When GeSi$_{9}$C$_{2}$ (space group #25) (+0.8% uniaxial strain along [100]) is calculated with PET-MAD-S 1.6 (machine-learned potential), the volume per atom is 17 A^3/atom.
When Mn$_{2}$F$_{3}$I (space group #8) is calculated with r²SCAN+D3(BJ) (remark: not the ground state; without LO-TO splitting), the highest Γ-point phonon frequency is 480 cm-1.